Calculated properties

RuSi (Pm-3m), in uniaxial strain normal to (110), lateral lattice held | r²SCAN | longitudinal stiffness coefficient in the linear elastic regime 419 GPa